r²SCAN run on Ca3AgAl3Sn2 (space group P-62m) finished: density = 4.311 g/cm³, mean distance to the nearest neighbour = 2.913 Å, lattice constant a = 7.288 Å, lattice constant c = 4.575 Å, mean distance from the Ag site to its 9 nearest neighbours = 2.896 Å
r²SCAN run on monoclinic Rb₄SiCN₄ (space group C2/m), lattice parameters set to K₄SiCN₄ values finished: static permittivity = 6
MS0 run on monoclinic niobium diphosphide (space group C2/m) finished: volume = 16 Å³/atom
DFT-LDA run on cubic K₃TaTe₄ (potassium tantalum telluride) (space group I4̄3m) finished: volume = 35 Å³/atom
RS-DDH run on rhombohedral ordered ZnS₀.₅Se₀.₅ (space group R3m) finished: calculated band gap = 2.6 eV
r²SCAN run on tetragonal Ga₂SiTe (space group I4̄2d), +2% uniaxial deformation along [001] finished: volume = 26 Å³/atom
GGA-PBEsol run on cubic intermetallic HfNiZn₂ (space group F4̄3m) finished: density of states within about 0.2 eV of the Fermi level = 0.426 states/eV per atom, mean Fermi velocity = 3.983 10⁵ m/s, shear modulus (Hill average) = 42.19 GPa, Young's modulus (Hill average) = 115.4 GPa, elastic constant C11 = 170.2 GPa, elastic constant C12 = 132.3 GPa
r²SCAN run on tetragonal intermetallic TiNbCoAl₅ (space group P4/mmm) finished: density of states within about 0.2 eV of the Fermi level = 0.529 states/eV per atom
GGA-PBEsol run on hexagonal LuSc₃B₈ (lutetium scandium boride) (space group P6/mmm) finished: density of states within about 0.4 eV of the Fermi level = 0.293 states/eV per atom, shear modulus (Hill average) = 197.6 GPa, Young's modulus (Hill average) = 444.0 GPa, elastic constant C11 = 495.9 GPa, elastic constant C12 = 50.41 GPa, elastic constant C13 = 76.62 GPa
HSE run on FrNa4Br5 (space group Immm) (remark: doubtful) finished: hole mass (harmonic mean over directions) = 0.866 m_e
GGA-PBEsol run on tetragonal intermetallic HfAu₆Ga (space group P4/mmm) finished: elastic constant C33 = 160.1 GPa, elastic constant C44 = 34.13 GPa, Poisson's ratio (Hill average) = 0.450, longitudinal speed of sound in a polycrystal = 3.164 km/s, transverse speed of sound in a polycrystal = 0.954 km/s, elastic Debye temperature = 124.8 K
GGA-PBEsol run on monoclinic VY₄P₂Se (space group P2/m) finished: net moment = 0.5 μB/atom
GGA-PBEsol run on HfGa2Al3 (space group P-4m2) (remark: without LO-TO splitting) finished: top optical phonon = 311 cm-1
r²SCAN run on Ag2AlBS4 (space group I-4) finished: mean electron mass = 0.25 m_e
r²SCAN run on Ag3ZnAl6 (space group P-3m1) finished: volume = 16 Å³/atom
GGA-PBEsol run on Mn3CdN (space group Pm-3m) (remark: not the ground state) finished: energy of formation = -0.1 eV/atom
GGA-PBEsol run on AgCuAl2Te4 (space group I-4), +2% biaxial strain in the (100) plane finished: energy relative to the unstrained cell = 4.206 meV/atom, mean in-plane stress, positive in tension = 1.174 GPa
PET-OMAD-S (machine-learned potential) run on orthorhombic intermetallic ZrPd₂Hg (space group Fmmm) finished: volume = 17 Å³/atom
DFT-LDA run on BaAuSi2Ge (space group I4mm) finished: volume = 20 Å³/atom
OFR2 run on orthorhombic intermetallic Nb₄Mo₃Ru (space group Pmmm) finished: density of states within about 0.2 eV of the Fermi level = 0.582 states/eV per atom
DFT-LDA run on Au2Cu3In (space group P-62m) finished: energy of formation = 0.0 eV/atom
r²SCAN run on orthorhombic DyWO₄ (dysprosium tungsten oxide) (space group Cmmm) finished: largest spin moment on one atom = 4.840 μB
DFT-LDA run on monoclinic ZnMg₂AsClI₂ (space group Pm) finished: energy of formation = -1.0 eV/atom
BEEF-vdW run on orthorhombic Pb₂HfGeO₈ (space group Imm2) finished: energy of formation = -1.7 eV/atom